Simulation summary

Ba3ZrTi2O9 (Cmm2), -0.8% biaxial strain in the (100) plane by PBEsol → electron effective mass 0.61 electron masses
CaSi6N8 (Imm2) by PBE → electron effective mass 1.46 electron masses
FePb2TaO6 (C2/m, monoclinic) by r²SCAN (remark: doubtful) → electron effective mass 1.00 electron masses
Ca5As3H (P63/mcm, hexagonal) by PBEsol → electron effective mass 0.90 electron masses
In4GaP5 (Cm, monoclinic), +3% biaxial strain in (010), no Poisson relaxation by LDA (remark: doubtful: the gap is so narrow that the bands may be inverted) → electron effective mass 0.03 electron masses
InAsO4 (P3121, trigonal) by PBE+D3(BJ) → electron effective mass 0.38 electron masses
h-BN, -1.6% [1-100] uniaxial strain by non-SCC DFTB+LJ (tight binding) → electron effective mass 0.56 electron masses
HfZrO4 (Pmmn), +2% biaxial strain in the (001) plane, other dimensions held by vdW-DF-cx → electron effective mass 0.88 electron masses
TiNiSi (F-43m, cubic) by PBE → electron effective mass 0.89 electron masses
SnSi5Ge6 (Cm, monoclinic), +1% [010] uniaxial strain by PBEsol (remark: doubtful: the gap is so narrow that the bands may be inverted) → electron effective mass 0.28 electron masses
CaSc2SnO6 (R-3, rhombohedral) by RPBE → electron effective mass 0.73 electron masses
SnGeSi2O8 (Pm, monoclinic) by r2SCAN+D3(BJ)-ATM → electron effective mass 0.36 electron masses
Pb3Ti2O7 (I4/mmm, tetragonal) by r²SCAN → electron effective mass 0.72 electron masses
InAlO3 (R32, rhombohedral) by PBEsol → electron effective mass 0.26 electron masses
GeSn2N4 (P21/m, monoclinic), under +5.4% shear between [100] and [010] by PBEsol → electron effective mass 0.13 electron masses
Sn3N4 (P31c, trigonal) by LDA → electron effective mass 0.11 electron masses
YLuSi2O7 (C2/m, monoclinic) by r2SCAN+rVV10 → electron effective mass 0.50 electron masses
La2Zr2O7 pyrochlore, uniaxially strained by +4.5% along [001], zero transverse strain by PBE → electron effective mass 0.93 electron masses
BiSbSe2I2 (Pmn21) by PBE+D3 → electron effective mass 0.26 electron masses
RbLiTa2O6 (P4/mmm, tetragonal) by PBEsol → electron effective mass 0.39 electron masses
Ga3AlO6 (Cm, monoclinic) by PBEsol → electron effective mass 0.27 electron masses
SnSiC2 (P63mc), +3% shear strain between [1-100] and [0001] by PBEsol (remark: doubtful) → electron effective mass 0.31 electron masses
TiO2 (Fd-3m), +2.4% biaxial strain in the (001) plane by GFN1-xTB (tight binding) → electron effective mass 1.83 electron masses; vs experiment: unstrained TiO2 (anatase, I41/amd): electron mass = 1 m_e (approximate)
BaPbSn2O6 (P4/mmm, tetragonal), (001) plane strained biaxially by -0.8% by PBE → electron effective mass 0.21 electron masses
LuTaO4 (Pnc2, orthorhombic) by PBEsol → electron effective mass 1.30 electron masses
Cu2GaAlO4 (C2/m) by PBE+U → electron effective mass 0.46 electron masses
Sc5InAlN7 (Cm, monoclinic) by revTPSS (remark: doubtful) → electron effective mass 0.40 electron masses
NaLiTaNbO6 (R3, rhombohedral), uniaxially strained by +1% along [1-100], zero transverse strain by PBE → electron effective mass 1.21 electron masses
BaNCOCl (P21/m, monoclinic) by mBJ → electron effective mass 1.67 electron masses
PbSrTi2O6 (P4mm) by PBE+U (remark: doubtful) → electron effective mass 0.77 electron masses
Ga4Al2PAs5 (Cm, monoclinic) by PBEsol → electron effective mass 0.08 electron masses
α-SnSe (Pnma), -1.2% biaxial strain in the (100) plane by PBEsol (remark: doubtful) → electron effective mass 0.19 electron masses